Computed values

Within HSE06@PBE, an isolated sheet of AlSe (space group #186) (number of layers: 4) is found to have an electron affinity χ of 3.76 eV.